* Al5 Li1 Ti2 (space group No. 123): PBEsol, harmonic PBEsol frequency of the lowest zone-center optical mode (imaginary given as negative) 184 cm-1, PBEsol maximum zone-center phonon frequency without the nonanalytic term 456 cm-1, lowest phonon frequency at cell-doubling q-points (PBEsol, negative if imaginary) 113 cm-1, most negative imaginary-mode wavenumber calculated with the PBEsol functional (0 if none) 0 cm-1, maximum lattice vibrational frequency at the PBEsol level 456 cm-1, average phonon frequency (PBEsol) 277 cm-1
* Be3 Ga1 Li1 S5 (space group No. 1): PBEsol, harmonic PBEsol frequency of the lowest zone-center optical mode (imaginary given as negative) 146 cm-1, PBEsol maximum zone-center phonon frequency without the nonanalytic term 595 cm-1, lowest phonon frequency at cell-doubling q-points (PBEsol, negative if imaginary) 84 cm-1, most negative imaginary-mode wavenumber calculated with the PBEsol functional (0 if none) 0 cm-1, maximum lattice vibrational frequency at the PBEsol level 627 cm-1, average phonon frequency (PBEsol) 343 cm-1